DFT results

LiAgF2 (space group Pmn21) | DFT (PBE) | energy relative to the I4̄2d phase: -4.92 meV atom⁻¹
CuPt-type copper gallium sulfide | PET-MAD-S 1.6 (machine-learned potential) | energy relative to the I4̄2d phase: 194.1 meV atom⁻¹
CuGaSe₂ (copper gallium diselenide) (space group P4/mmm) | DFT (PBEsol) (remark: doubtful: it includes the strain energy of another functional's geometry) | energy relative to the I4̄2d phase: 198.7 meV atom⁻¹
AgGaO₂ (silver gallium oxide) (space group R3m) | DFT-LDA (remark: doubtful: it includes the strain energy of another functional's geometry) | energy relative to the I4̄2d phase: -123.0 meV atom⁻¹
SnS2 (space group Fd-3m) | PBE+D3(BJ) | energy relative to the I4̄2d phase: -109.0 meV atom⁻¹
AgInSe₂ (silver indium selenide) (space group R3̄m) | DFT (PBE) (remark: doubtful: it includes the strain energy of another functional's geometry) | energy relative to the I4̄2d phase: 100.2 meV atom⁻¹
AgGaS2 (space group R3m) | PW91 | energy relative to the I4̄2d phase: 179.1 meV atom⁻¹